ZnInGaO4 [R3m], Li_In center | DFT (r2SCAN) (remark: this charge state isn't settled) | local moment on the Li atom (charge +1, in its PAW sphere) 0.00 μB
sinoite (Si2ON2), Li_Si center | DFT (r2SCAN) (remark: the spin is unsure) | local moment on the Li atom (charge 0, in its PAW sphere) -0.01 μB | local moment on the Li atom (charge -1, in its PAW sphere) -0.01 μB